Computed values

indium nitride (InN), Al interstitial defect by DD-RSH-CAM => distance from the Al atom to its nearest neighbour, N (charge +3) 1.86 Å
gallium nitride (GaN), Al interstitial defect by r²SCAN => distance from the Al atom to its nearest neighbour, N (charge +3) 1.90 Å, distance from the Al atom to its nearest neighbour, N (charge +1) 1.90 Å
orthorhombic Si2ON2 in #36, Al interstitial defect by DD-RSH-CAM => distance from the Al atom to its nearest neighbour, N (charge +3) 2.06 Å, distance from the Al atom to its nearest neighbour, O (charge +2) 2.00 Å, distance from the Al atom to its nearest neighbour, O (charge +1) 2.19 Å, distance from the Al atom to its nearest neighbour, O (charge -2) 1.72 Å, distance from the Al atom to its nearest neighbour, O (charge -3) 1.73 Å
hexagonal BN, Al-on-B substitution by HSE (remark: this charge state isn't settled) => distance from the Al atom to its nearest neighbour, N (charge 0) 1.74 Å, displacement of the Al atom from the lattice site (charge 0) 0.95 Å, distance from the Al atom to its nearest neighbour, N (charge -2) 1.84 Å, displacement of the Al atom from the lattice site (charge -2) 0.93 Å
Ta3N5 in Cmcm, interstitial Al by r²SCAN => distance from the Al atom to its nearest neighbour, N (charge +3) 2.02 Å